Within DFT-LDA, NbRhRuSc(110) (F-43m) (8.9 Å thick film) (remark: doubtful: it includes the strain energy of another functional's geometry) is found to have a surface energy of 2.19 J/m2.
Within HSE06 hybrid DFT, CdPb4S5(100) (Immm) (4.1 Å thick film) (remark: doubtful: it includes the strain energy of another functional's geometry) is found to have a surface energy of 0.17 J/m2.
Within r2SCAN meta-GGA, Co2IrPt(100) (P4/nmm) (3.7 Å thick film) (remark: doubtful: it includes the strain energy of another functional's geometry) is found to have a surface energy of 2.25 J/m2.
Within BLYP, Au2La8Pt(110) (C2/m) (10.0 Å thick film) (remark: doubtful: it includes the strain energy of another functional's geometry) is found to have a surface energy of 0.67 J/m2.
GaLaPd2(10-10) (P63/mmc) (11.4 Å thick film) was studied in HSE06 hybrid DFT (remark: doubtful: it includes the strain energy of another functional's geometry), where its surface energy equals 1.36 J/m2.
Al2NiSc(001) (Cmcm) (10.0 Å thick film) was studied in HSE06 hybrid DFT (remark: doubtful: it includes the strain energy of another functional's geometry), where its surface energy equals 2.11 J/m2.
Within PET-MAD-S 1.6 (machine-learned potential), Ga3Rh(100) (P42/mnm) (6.5 Å thick film) is found to have a surface energy of 1.45 J/m2.
The (11-20) surface of Ti3Pt2NiSi3 (P3m1) (8.1 Å film) was studied in MS-PBEl (remark: doubtful: it includes the strain energy of another functional's geometry), where its surface energy equals 2.23 J/m2.